With LDA, we obtain for Sb4O2S2TeSe (Cm) (remark: doubtful: it includes the strain energy of another functional's geometry) an energy of mixing from Sb2OSSe and Sb2OSTe in the C2/m structure of 3.162 meV/atom.